Simulation summary

compound, system, theory, remark, result
aqueous Si-O bond cleavage of Si(OH)3-OH by HF plus H3PO4, "3 further explicit waters, etchant at 1 mol/L, its parts already together, associative path", ωB97M-V/C-PCM//B3LYP-D4, this method missed its lab check, "ΔG of the second intermediate vs. separated reactants (adduct, 25 °C) 15.0 kJ/mol; Gibbs energy ΔG at 25 °C of the third intermediate (an adduct) referenced to infinitely separated reactants 19.3 kJ/mol"
Si-O bond breaking by HF(aq) in SiO2 modeled as a SiF3-OSi(OH)3 cluster, "1 further explicit water, etchant at 1 mol/L, associative path", PBE0-D3(BJ)/SMD//B3LYP-D4, this method missed its lab check; a structure keeps a stray imaginary mode, "ΔG of the second intermediate vs. separated reactants (adduct, 25 °C) 27.8 kJ/mol"